[rev-vdW-DF2] clean Ge(001)-2×1, band of the umbrella of CH3 bonded to Si (one mode per cell) at the reacting site after the step SiH3CH3(g) → SiH2CH3* + H* (at the two atoms of one dimer (bare Ge and bare Ge)), 2.6 nm² cell (remark: not checked against measurements; the product may have lower forms): infrared intensity (per cell, field normal to the surface) = 0.1 km/mol
[rev-vdW-DF2] α-cristobalite SiO2(101) surface with 4.9 single silanol groups per nm², band of the symmetric N-C stretch of CH3 bonded to N (3 modes per cell) at the reacting site after the step Ge-O-H* + Hf(NMe2)4 → Ge-O-Hf(NMe2)3* + HNMe2 (earlier: GeCl4 binds at O-H and loses Cl as HCl, then H2O replaces the grafted group's Cl with OH, releasing HCl (three times)), 1.6 nm² cell (remark: not checked against measurements; the product may have lower forms): infrared intensity (per cell, field normal to the surface) = 100 km/mol
[rev-vdW-DF2] Si0.5Ge0.5(100)-(2×1), with one H on each dimer atom, band of the umbrella of CH3 bonded to C (3 modes per cell) at the reacting site after the step Si-H* + Hf(NEtMe)4 → Si-Hf(NEtMe)3* + HNEtMe, 1.2 nm² cell (remark: not checked against measurements; one random arrangement of the alloy; the product may have lower forms): infrared intensity (per cell, field normal to the surface) = 3.3 km/mol
[DFT-PBEsol] Si(001)-(2×1):H surface (termination intact outside the sites involved), band of the bend of GeH bonded to Ge and two Si (2 modes per cell) at the reacting site after the step AsH3(g) → AsH2* + H* (at the two atoms of one dimer (bare Ge and bare Ge)), 2.4 nm² cell (remark: not checked against measurements; the product may have lower forms): infrared intensity (per cell, field normal to the surface) = 0.2 km/mol